HSE06 hybrid DFT run on FePt2Mn6 (space group C2/m), on the lattice of FePt2Ni6 finished: net spin moment = 2.9 μB per atom
HSE06 hybrid DFT run on AmSb (space group R-3m, No. 166) finished: net spin moment = 0.0 μB per atom